First-principles data

| compound | space group | theory | result |
|---|---|---|---|
| Ti2CAs | P63/mmc | the RPA on formation and cohesion (on PBEsol's orbitals) | RPA atomization energy per atom 5.58 eV per atom |
| Pd6Sn2B | Fm-3m | the RPA on formation and cohesion (on PBEsol's orbitals) | RPA atomization energy per atom 4.14 eV per atom |
| PdCu2 | I4/mmm | the RPA on formation and cohesion (on PBEsol's orbitals) | RPA atomization energy per atom 3.45 eV per atom; formation energy E_f at the RPA level -0.13 eV per atom |
| Cs2CrTiN4 | F-43m | the RPA on formation and cohesion (on PBEsol's orbitals) | RPA atomization energy per atom 4.22 eV per atom |
| L12 Zr3In | - | the RPA on formation and cohesion (on PBEsol's orbitals) | RPA atomization energy per atom 5.38 eV per atom |
| TiBe5 | P6/mmm | the RPA on formation and cohesion (on PBE's orbitals) | RPA atomization energy per atom 3.60 eV per atom; formation energy E_f at the RPA level -0.21 eV per atom |
| NaZnSb | P4/nmm | the RPA on formation and cohesion (on PBEsol's orbitals) | RPA atomization energy per atom 1.99 eV per atom; formation energy E_f at the RPA level -0.40 eV per atom |
| YTiB4 | P6/mmm | the RPA on formation and cohesion (on PBEsol's orbitals) | RPA atomization energy per atom 5.89 eV per atom |